Computed values

crystal	space group	case	theory	energy difference ΔE with respect to the unstrained lattice [meV atom⁻¹]	uniaxial stress (tension positive) [GPa]
rhombohedral BaLa2SnO6	R3, No. 146	+1.5% uniaxial deformation along [0001]	GGA-PBEsol	0.772	0.997